DFT-r2SCAN gives the (100) facet of SrZnRhSn2 (space group P4/nmm) (film thickness 4.6 Å) (remark: doubtful) an electronic DOS in a window of about ±0.2 eV centered on the Fermi energy of 0.473 states/eV per atom.
DFT-r2SCAN gives the (11-20) facet of AuInSn2 (space group R3m) (film thickness 4.3 Å) a ⟨dNN⟩ of 2.754 Å, a z_max − z_min of the slab's atomic positions of 3.299 Å and a shortest interatomic distance of 2.715 Å.
GLLB-SC predicts that Sn4GeS4Se6 (space group Cm) has an average electron effective mass of 0.42 m₀.
r2SCAN+SOC predicts that the (110) facet of ScZrZn2 (space group P4/mmm) (film thickness 11.5 Å) has a specific surface energy of 1.55 J/m².
DFT (LDA) gives a neutral Pb-on-Li antisite (site 2 of 2) in Li2CaPbCl6 (space group R3) (30-atom cell) a total magnetization of the cell of 1 Bohr magnetons and a maximum atom-resolved spin moment of 0.385 Bohr magnetons.
PBEsol+SOC gives Cl substituting for O (next to 1 Cu and 2 Mo) in CuMoO4-III (space group P-1) (12.5% Cl) (remark: not the ground state) a total magnetization of the cell of 0.994 Bohr magnetons, a maximum atom-resolved spin moment of 0.425 Bohr magnetons and a largest absolute orbital contribution to an atom's magnetic moment of 0.069 Bohr magnetons.
DFT-r2SCAN predicts that K3Ag3SbAs (space group R3m) has a bulk modulus of 24 GPa.
DFT-HSE06 gives Ba3Au4Cu2 (space group C2/m) (remark: doubtful: it includes the strain energy of another functional's geometry) a ΔEf of -0.54 eV atom⁻¹.
r2SCAN-L gives Hf4TaNb3N8 (space group Pm) an electronic DOS in a window of about ±0.4 eV centered on the Fermi energy of 0.266 states/eV per atom.
DFT-r2SCAN gives a neutral As vacancy (site 1 of 3) in InGa6As3Sb4 (space group Imm2) (28-atom cell) an avg. 1NN radial relaxation around the defect (+ outward, − inward) of -0.141 Å and a largest atomic shift in the host crystal of 0.990 Å.
DFT-r2SCAN predicts that the (101) surface of Zn2GeTe4 (space group I-42m) (5.3 Å film) has a specific surface energy of 0.24 J/m².
r2SCAN+D3(BJ) gives copper incorporated on the zinc sublattice in LiZnCl3 (space group Cmc2_1) (1/6 substitution) a unit cell dimension a of 3.704 Å, a unit cell dimension b of 18.77 Å, a c-axis length of 6.082 Å, an average of the 4 shortest interatomic distances from the doping site of 2.257 Å and a relative change in mean atomic volume of -0.940 %.
PET-OMAD-S (machine-learned potential) predicts that Li4Ba2As3P (space group Amm2) has a shear sound speed (polycrystalline) of 2.701 km s⁻¹ and an elastic Debye temperature θD of 322.1 K.
r2SCAN+D3(BJ)-ATM predicts that the (11-20) surface of Na2SrO2 (space group P-3m1) (11.2 Å film) has an electron affinity χ of 1.32 eV.
DFT-PBEsol predicts that neutral antisite potassium on the cesium sublattice in CsK2CdF5 (space group Immm) (36-atom simulation cell) has a theoretical maximum bandgap in the neighbourhood of the Fermi energy of 4.261 eV and a theoretical HOMO-LUMO energy gap ΔEHL of 4.261 eV.
DFT-r2SCAN gives the (11-20) facet of SrLaAg2Ge2 (space group P-3m1) (film thickness 6.8 Å) a ⟨dNN⟩ of 2.771 Å, a z_max − z_min of the slab's atomic positions of 4.699 Å and a shortest interatomic distance of 2.557 Å.